Relaxed structures from a DFT study of Sb on W's site at the ⟨100⟩ edge dislocation in W (Im-3m)

They can include metastable forms and reference structures, such as a clean host or a free molecule. Learned potentials proposed many of the starting structures, and made any amorphous part.

The defect in the dipole's cell (SbW587), relaxed in PBEsol with the first 382 atoms held:
588
Lattice="33.445 0 0 0.0809 31.2054 2.2307 0 0 8.9226" pbc="T T T"
W 2.45 0.112 2.232
W 15.821 0.064 2.232
W 5.795 0.27 2.232
W 12.425 0.322 2.232
W 9.115 0.389 2.233
W 24.232 1.835 2.231
W 20.968 1.888 2.232
W 27.504 1.912 2.231
W 30.802 2.045 2.232
W 17.658 2.068 2.232
W 0.664 2.185 2.232
W 3.999 2.333 2.232
W 14.274 2.309 2.232
W 7.396 2.539 2.232
W 10.779 2.627 2.232
W 22.636 4.068 2.231
W 25.859 4.076 2.231
W 19.402 4.161 2.232
W 29.096 4.163 2.231
W 16.137 4.323 2.232
W 32.348 4.284 2.231
W 2.171 4.414 2.232
W 12.809 4.541 2.233
W 5.481 4.56 2.232
W 8.957 4.834 2.232
W 21.084 6.326 2.231
W 24.266 6.288 2.231
W 27.449 6.329 2.231
W 17.896 6.437 2.232
W 30.641 6.422 2.231
W 0.392 6.541 2.232
W 14.69 6.59 2.232
W 3.595 6.667 2.232
W 11.393 6.681 2.233
W 6.807 6.814 2.232
W 22.718 8.534 2.231
W 25.854 8.534 2.232
W 19.59 8.608 2.232
W 28.993 8.598 2.231
W 16.487 8.743 2.232
W 32.126 8.707 2.232
W 1.792 8.837 2.232
W 13.454 8.913 2.232
W 4.85 8.987 2.232
W 7.802 9.185 2.233
W 10.563 9.183 2.232
W 21.205 10.814 2.231
W 24.3 10.77 2.231
W 27.401 10.803 2.231
W 18.135 10.932 2.232
W 30.495 10.9 2.231
W 0.12 11.032 2.232
W 15.109 11.109 2.232
W 3.159 11.185 2.232
W 12.132 11.34 2.232
W 6.156 11.366 2.233
W 9.147 11.52 2.232
W 31.969 13.237 2.232
W 16.683 13.304 2.232
W 1.557 13.392 2.232
W 13.679 13.516 2.232
W 4.576 13.559 2.232
W 7.603 13.698 2.233
W 10.657 13.694 2.232
W 33.437 15.603 2.232
W 15.21 15.702 2.232
W 3.022 15.76 2.233
W 6.063 15.893 2.233
W 9.124 15.944 2.233
W 12.184 15.875 2.233
W 1.46 17.969 2.232
W 4.512 18.101 2.233
W 13.72 18.072 2.232
W 7.584 18.179 2.233
W 10.661 18.172 2.233
W 2.935 20.306 2.233
W 6.028 20.403 2.233
W 9.13 20.437 2.233
W 12.224 20.392 2.233
W 4.436 22.608 2.233
W 7.576 22.673 2.232
W 10.712 22.672 2.233
W 2.789 24.784 2.233
W 5.981 24.877 2.233
W 9.164 24.918 2.233
W 12.345 24.88 2.233
W 1.082 26.922 2.233
W 4.334 27.044 2.233
W 14.027 27.045 2.232
W 7.571 27.131 2.233
W 10.794 27.138 2.233
W 32.765 29.021 2.232
W 15.771 29.138 2.232
W 2.628 29.161 2.232
W 5.926 29.295 2.233
W 12.462 29.318 2.232
W 9.198 29.371 2.233
W 17.608 31.142 2.232
W 30.98 31.095 2.232
W 0.782 0.036 4.463
W 4.119 0.189 4.463
W 14.101 0.205 4.463
W 7.46 0.346 4.463
W 10.766 0.388 4.463
W 22.601 1.844 4.462
W 25.863 1.861 4.462
W 19.317 1.969 4.462
W 29.15 1.976 4.462
W 32.454 2.115 4.462
W 15.971 2.182 4.463
W 2.324 2.257 4.463
W 5.684 2.424 4.463
W 12.457 2.529 4.462
W 9.075 2.605 4.463
W 21.022 4.102 4.462
W 24.245 4.059 4.462
W 27.475 4.113 4.462
W 17.77 4.238 4.462
W 30.719 4.221 4.462
W 0.532 4.348 4.462
W 14.488 4.428 4.463
W 3.808 4.481 4.462
W 7.179 4.674 4.463
W 10.594 4.912 4.462
W 22.674 6.297 4.462
W 25.855 6.3 4.462
W 19.489 6.374 4.462
W 29.042 6.37 4.462
W 16.29 6.512 4.463
W 32.237 6.48 4.462
W 1.988 6.603 4.462
W 5.187 6.731 4.463
W 13.061 6.655 4.463
W 8.479 6.904 4.462
W 24.284 8.525 4.462
W 21.151 8.563 4.462
W 27.423 8.559 4.462
W 30.56 8.65 4.462
W 18.032 8.67 4.462
W 0.24 8.77 4.463
W 14.951 8.826 4.463
W 3.329 8.908 4.463
W 11.968 9.009 4.462
W 6.335 9.067 4.464
W 9.197 9.36 4.463
W 22.75 10.782 4.462
W 25.85 10.777 4.462
W 28.95 10.845 4.462
W 19.666 10.865 4.462
W 16.614 11.014 4.463
W 32.033 10.962 4.462
W 1.644 11.107 4.463
W 13.614 11.212 4.463
W 4.661 11.273 4.463
W 7.637 11.475 4.463
W 10.658 11.481 4.463
W 0.043 13.313 4.463
W 15.179 13.408 4.463
W 3.068 13.475 4.463
W 6.085 13.639 4.463
W 12.176 13.619 4.463
W 9.13 13.722 4.463
W 1.507 15.683 4.463
W 4.54 15.831 4.463
W 13.7 15.797 4.463
W 7.59 15.933 4.464
W 10.656 15.926 4.463
W 2.984 18.04 4.463
W 12.194 18.133 4.463
W 6.046 18.15 4.464
W 9.123 18.187 4.464
W 4.48 20.361 4.463
W 7.579 20.429 4.463
W 10.68 20.424 4.464
W 2.869 22.557 4.463
W 6.007 22.647 4.463
W 12.279 22.643 4.463
W 9.146 22.681 4.463
W 4.387 24.836 4.464
W 7.574 24.906 4.463
W 10.756 24.91 4.463
W 2.711 26.986 4.463
W 5.955 27.093 4.463
W 9.185 27.148 4.463
W 12.408 27.104 4.463
W 0.975 29.091 4.463
W 4.28 29.231 4.463
W 14.113 29.237 4.463
W 7.566 29.345 4.463
W 10.829 29.363 4.463
W 32.647 31.17 4.463
W 2.45 0.112 6.693
W 15.821 0.064 6.694
W 5.795 0.27 6.694
W 12.425 0.322 6.694
W 9.115 0.389 6.694
W 24.232 1.835 6.693
W 20.968 1.888 6.693
W 27.504 1.912 6.693
W 30.802 2.045 6.693
W 17.658 2.068 6.693
W 0.664 2.185 6.693
W 3.999 2.333 6.693
W 14.274 2.309 6.694
W 7.396 2.539 6.694
W 10.779 2.627 6.694
W 22.636 4.068 6.693
W 25.859 4.076 6.693
W 19.402 4.161 6.693
W 29.096 4.163 6.693
W 16.137 4.323 6.693
W 32.348 4.284 6.693
W 2.171 4.414 6.693
W 12.809 4.541 6.694
W 5.481 4.56 6.694
W 8.957 4.834 6.694
W 21.084 6.326 6.693
W 24.266 6.288 6.693
W 27.449 6.329 6.693
W 17.896 6.437 6.693
W 30.641 6.422 6.693
W 0.392 6.541 6.693
W 14.69 6.59 6.693
W 3.595 6.667 6.693
W 11.393 6.681 6.694
W 6.807 6.814 6.693
W 22.718 8.534 6.693
W 25.854 8.534 6.693
W 19.59 8.608 6.693
W 28.993 8.598 6.693
W 16.487 8.743 6.693
W 32.126 8.707 6.693
W 1.792 8.837 6.693
W 13.454 8.913 6.693
W 4.85 8.987 6.694
W 7.802 9.185 6.694
W 10.563 9.183 6.694
W 21.205 10.814 6.693
W 24.3 10.77 6.692
W 27.401 10.803 6.693
W 18.135 10.932 6.693
W 30.495 10.9 6.693
W 0.12 11.032 6.693
W 15.109 11.109 6.693
W 3.159 11.185 6.693
W 12.132 11.34 6.693
W 6.156 11.366 6.694
W 9.147 11.52 6.694
W 31.969 13.237 6.693
W 16.683 13.304 6.693
W 1.557 13.392 6.693
W 13.679 13.516 6.694
W 4.576 13.559 6.694
W 7.603 13.698 6.694
W 10.657 13.694 6.694
W 33.437 15.603 6.694
W 15.21 15.702 6.693
W 3.022 15.76 6.694
W 6.063 15.893 6.694
W 9.124 15.944 6.694
W 12.184 15.875 6.694
W 1.46 17.969 6.694
W 4.512 18.101 6.694
W 13.72 18.072 6.694
W 7.584 18.179 6.694
W 10.661 18.172 6.694
W 2.935 20.306 6.694
W 6.028 20.403 6.694
W 9.13 20.437 6.694
W 12.224 20.392 6.694
W 4.436 22.608 6.694
W 7.576 22.673 6.694
W 10.712 22.672 6.694
W 2.789 24.784 6.694
W 5.981 24.877 6.694
W 9.164 24.918 6.694
W 12.345 24.88 6.694
W 1.082 26.922 6.694
W 4.334 27.044 6.694
W 14.027 27.045 6.694
W 7.571 27.131 6.694
W 10.794 27.138 6.694
W 32.765 29.021 6.693
W 15.771 29.138 6.694
W 2.628 29.161 6.694
W 5.926 29.295 6.694
W 12.462 29.318 6.694
W 9.198 29.371 6.694
W 17.608 31.142 6.693
W 30.98 31.095 6.693
W 0.782 0.036 8.924
W 4.119 0.189 8.924
W 14.101 0.205 8.925
W 7.46 0.346 8.925
W 10.766 0.388 8.925
W 22.601 1.844 8.924
W 25.863 1.861 8.924
W 19.317 1.969 8.924
W 29.15 1.976 8.924
W 32.454 2.115 8.924
W 15.971 2.182 8.924
W 2.324 2.257 8.924
W 5.684 2.424 8.925
W 12.457 2.529 8.924
W 9.075 2.605 8.925
W 21.022 4.102 8.924
W 24.245 4.059 8.924
W 27.475 4.113 8.924
W 17.77 4.238 8.924
W 30.719 4.221 8.924
W 0.532 4.348 8.924
W 14.488 4.428 8.925
W 3.808 4.481 8.924
W 7.179 4.674 8.924
W 10.594 4.912 8.924
W 22.674 6.297 8.924
W 25.855 6.3 8.924
W 19.489 6.374 8.924
W 29.042 6.37 8.923
W 16.29 6.512 8.924
W 32.237 6.48 8.924
W 1.988 6.603 8.924
W 5.187 6.731 8.925
W 13.061 6.655 8.925
W 8.479 6.904 8.924
W 24.284 8.525 8.924
W 21.151 8.563 8.924
W 27.423 8.559 8.924
W 30.56 8.65 8.924
W 18.032 8.67 8.924
W 0.24 8.77 8.924
W 14.951 8.826 8.924
W 3.329 8.908 8.924
W 11.968 9.009 8.924
W 6.335 9.067 8.925
W 9.196 9.36 8.925
W 22.75 10.782 8.924
W 25.85 10.777 8.924
W 28.95 10.845 8.924
W 19.666 10.865 8.924
W 16.614 11.014 8.925
W 32.033 10.962 8.924
W 1.644 11.107 8.925
W 13.614 11.212 8.924
W 4.661 11.273 8.925
W 7.637 11.475 8.925
W 10.658 11.481 8.925
W 0.043 13.313 8.925
W 15.179 13.408 8.924
W 3.068 13.475 8.924
W 6.085 13.639 8.925
W 12.176 13.619 8.925
W 9.13 13.722 8.925
W 1.507 15.683 8.924
W 4.54 15.831 8.924
W 13.7 15.797 8.924
W 7.59 15.933 8.924
W 10.656 15.926 8.924
W 2.984 18.04 8.924
W 12.194 18.133 8.924
W 6.046 18.15 8.924
W 9.123 18.187 8.924
W 4.48 20.361 8.924
W 7.579 20.429 8.924
W 10.68 20.424 8.924
W 2.869 22.557 8.924
W 6.007 22.647 8.924
W 12.279 22.643 8.924
W 9.146 22.681 8.924
W 4.387 24.836 8.924
W 7.574 24.906 8.924
W 10.756 24.91 8.924
W 2.711 26.986 8.924
W 5.955 27.093 8.924
W 9.185 27.148 8.924
W 12.408 27.104 8.924
W 0.975 29.091 8.924
W 4.28 29.231 8.924
W 14.113 29.237 8.924
W 7.566 29.345 8.924
W 10.829 29.363 8.924
W 32.647 31.17 8.924
W 22.771 13.032 2.231
W 25.848 13.027 2.231
W 19.711 13.129 2.232
W 28.918 13.107 2.232
W 21.247 15.325 2.228
W 24.309 15.258 2.232
W 27.37 15.317 2.228
W 18.219 15.496 2.232
W 30.408 15.451 2.232
W 22.774 17.499 2.234
W 25.83 17.509 2.234
W 19.749 17.678 2.229
W 28.85 17.658 2.229
W 31.87 17.817 2.231
W 16.746 17.896 2.231
W 24.29 19.667 2.241
W 21.293 19.832 2.236
W 27.269 19.855 2.235
W 30.265 20.029 2.228
W 18.315 20.085 2.229
W 33.307 20.175 2.232
W 15.29 20.272 2.231
W 28.574 22.236 2.225
W 19.968 22.268 2.229
W 31.634 22.37 2.23
W 1.303 22.498 2.232
W 16.934 22.456 2.231
W 13.837 22.598 2.231
W 26.601 24.445 2.238
W 29.842 24.542 2.229
W 18.73 24.604 2.231
W 33.04 24.664 2.233
W 15.533 24.77 2.232
W 24.129 26.27 2.2
W 20.666 26.633 2.238
W 28.002 26.655 2.245
W 31.269 26.792 2.233
W 17.306 26.878 2.231
W 22.596 28.632 2.23
W 25.986 28.616 2.227
W 19.172 28.894 2.232
W 29.449 28.882 2.238
W 24.31 30.804 2.231
W 20.991 30.913 2.232
W 27.621 30.927 2.235
W 22.86 21.95 2.27
W 25.634 22.03 2.281
W 21.978 24.399 2.251
W 24.309 13.017 4.462
W 21.237 13.071 4.462
W 27.385 13.059 4.462
W 18.192 13.207 4.462
W 30.446 13.168 4.462
W 22.776 15.276 4.462
W 25.842 15.275 4.462
W 19.729 15.401 4.462
W 28.89 15.379 4.462
W 31.922 15.526 4.463
W 16.714 15.599 4.462
W 24.302 17.491 4.462
W 21.252 17.571 4.462
W 27.346 17.573 4.462
W 30.361 17.738 4.462
W 18.247 17.786 4.462
W 33.385 17.895 4.462
W 15.236 17.992 4.462
W 22.771 19.706 4.462
W 25.796 19.739 4.462
W 28.765 19.945 4.462
W 19.807 19.967 4.462
W 31.781 20.103 4.462
W 1.395 20.244 4.463
W 16.809 20.184 4.462
W 13.762 20.341 4.462
W 24.23 21.867 4.462
W 21.433 22.131 4.462
W 27.101 22.158 4.462
W 30.096 22.305 4.463
W 18.462 22.363 4.462
W 33.187 22.436 4.463
W 15.392 22.535 4.463
W 24.912 24.4 4.463
W 20.351 24.494 4.463
W 28.236 24.486 4.462
W 31.443 24.602 4.463
W 1.193 24.725 4.463
W 17.141 24.692 4.462
W 13.94 24.834 4.462
W 22.501 26.425 4.462
W 26.273 26.561 4.463
W 29.642 26.73 4.462
W 18.979 26.769 4.462
W 32.903 26.858 4.463
W 15.666 26.968 4.462
W 24.304 28.559 4.462
W 20.912 28.741 4.462
W 27.753 28.786 4.462
W 17.467 29.021 4.462
W 31.114 28.953 4.462
W 22.658 30.835 4.462
W 25.956 30.839 4.462
W 19.311 31.017 4.462
W 29.305 31.019 4.462
W 25.635 22.032 6.642
W 22.771 13.031 6.693
W 25.848 13.027 6.693
W 19.711 13.129 6.692
W 28.918 13.107 6.692
W 21.247 15.325 6.696
W 24.309 15.258 6.692
W 27.37 15.317 6.695
W 18.219 15.496 6.692
W 30.408 15.451 6.692
W 22.774 17.499 6.691
W 25.83 17.509 6.69
W 19.749 17.678 6.696
W 28.85 17.658 6.695
W 31.87 17.817 6.693
W 16.746 17.896 6.694
W 24.29 19.667 6.683
W 21.294 19.831 6.689
W 27.269 19.855 6.689
W 30.265 20.029 6.696
W 18.315 20.084 6.695
W 33.307 20.175 6.694
W 15.291 20.272 6.693
W 22.86 21.947 6.654
W 28.575 22.235 6.699
W 19.968 22.269 6.695
W 31.635 22.37 6.694
W 1.304 22.498 6.694
W 16.935 22.456 6.694
W 13.837 22.598 6.693
W 21.98 24.399 6.673
W 26.601 24.445 6.687
W 29.841 24.542 6.696
W 18.73 24.604 6.694
W 33.04 24.664 6.693
W 15.533 24.77 6.693
W 24.127 26.269 6.723
W 20.667 26.633 6.686
W 28.001 26.655 6.679
W 31.269 26.792 6.693
W 17.306 26.878 6.694
W 22.596 28.632 6.695
W 25.986 28.616 6.696
W 19.172 28.894 6.692
W 29.449 28.882 6.686
W 24.31 30.805 6.693
W 20.991 30.913 6.692
W 27.621 30.927 6.689
W 24.309 13.018 8.923
W 21.237 13.07 8.923
W 27.385 13.058 8.923
W 18.192 13.209 8.924
W 30.446 13.169 8.924
W 22.775 15.274 8.923
W 25.844 15.274 8.923
W 19.728 15.399 8.924
W 28.892 15.378 8.923
W 31.924 15.526 8.924
W 16.712 15.599 8.924
W 24.303 17.477 8.923
W 21.259 17.578 8.923
W 27.337 17.581 8.923
W 30.356 17.738 8.923
W 18.251 17.786 8.924
W 33.384 17.896 8.924
W 15.237 17.993 8.924
W 22.792 19.71 8.924
W 25.77 19.754 8.923
W 19.816 19.979 8.923
W 28.754 19.951 8.923
W 31.778 20.104 8.923
W 1.394 20.244 8.925
W 16.813 20.187 8.924
W 13.762 20.341 8.924
W 21.474 22.126 8.925
Sb 24.221 22.108 8.923
W 27.045 22.17 8.922
W 30.077 22.304 8.924
W 18.479 22.363 8.923
W 33.183 22.436 8.924
W 15.396 22.535 8.924
W 20.354 24.491 8.923
W 28.243 24.491 8.923
W 31.442 24.602 8.924
W 1.194 24.725 8.924
W 17.142 24.69 8.924
W 24.845 24.704 8.921
W 13.94 24.834 8.924
W 22.396 26.428 8.924
W 26.391 26.625 8.924
W 29.649 26.735 8.924
W 18.978 26.767 8.924
W 32.905 26.856 8.924
W 15.666 26.968 8.924
W 24.304 28.557 8.923
W 20.894 28.749 8.923
W 27.812 28.821 8.923
W 17.469 29.021 8.924
W 31.119 28.954 8.923
W 22.658 30.833 8.924
W 25.959 30.84 8.923
W 19.308 31.02 8.924
W 29.316 31.027 8.924
